Computed values

We ran GGA-PBEsol on wurtzite magnesium telluride [#186] and found that its min. optical phonon freq. at Γ (imag. as negative) is 36.35 cm-1, its average high-frequency dielectric constant is 5.574, its long-wavelength refractive index n∞ averaged over polarisation directions is 2.361 and its birefringence (ne − no) is 0.028.